Calculated properties

NH4WO3 (P-4m2) / DFT (r2SCAN) / bulk modulus 221 GPa
Ti2Ta2O9 (Cmmm) / hybrid DFT (HSE06) / computed band gap 3.13 eV
Cd1 Ge2 O6 Zn1 (R3, #146) / hybrid DFT (HSE06) / E_f -1.46 eV per atom
Bi4CuRh4SnIr3Te3Se8 (R3) / r²SCAN+rVV10 / magnetic moment per atom 0.00 Bohr magnetons per atom
Al3 Bi1 Ga1 In1 Sb4 (R3m, #160) / HSE06+D3 / magnetic moment per atom 0.00 Bohr magnetons per atom
Cu3 Sc1 Se3 (R-3, #148), temperature: 300, bands: hse06, carriers: electrons, doping: 19 / r²SCAN's bands fitted to HSE06's (with spin-orbit coupling) / HSE06 band gap of the underlying bands, including spin–orbit coupling 1.54 eV
Se1 Si1 Ti1 (P4/nmm, #129) / r²SCAN+rVV10 / modulus of rigidity 69 GPa / Young's modulus E 166 GPa
Bi2 Ge2 Te5 (P-3m1, #164) / DFT (r2SCAN) / modulus of rigidity 13 GPa / Young's modulus E 32 GPa
As3 Be2 P1 Si2 (C2, #5) / DFT (r2SCAN) / κ_L along a at 300 K (BTE, r2SCAN) 92.75 W/(m·K) / phonon thermal conductivity along b at 300 K from r²SCAN Boltzmann transport calculations 90.58 W/(m·K) / κ_L along c at 300 K (r2SCAN-BTE) 88.62 W/(m·K) / MFP below which phonons contribute 50% of κ_lat at 300 K (r²SCAN, BTE) 597.5 nm / mean κ_lat at 300 K with no phonon–isotope scattering (r2SCAN phonon BTE) 91.39 W/(m·K) / Γ_4ph/Γ_total of heat-carrying phonons at 300 K (r2SCAN, BTE) 7.5 %
Na1 O12 Sr3 Ta4 (Im-3, #204), (301) surface / DFT (r2SCAN) / surface energy γ 1.20 J/m^2
O6 Sc1 Y3 (Ia-3, #206), temperature: 300 / hybrid DFT (HSE06) / phonon thermal conductivity along c at 300 K from Boltzmann transport calculations with the HSE06 hybrid functional 8.26 W/(m·K)
Co1 S4 Zn3 (P-43m, #215), temperature: 300 / hybrid DFT (HSE06) / 4ph share of the total scattering rate of heat-carrying phonons at 300 K (HSE06 phonon BTE) 19.2 % / thermal-conductivity-weighted median phonon mean free path at 300 K from HSE06 BTE calculations 389.1 nm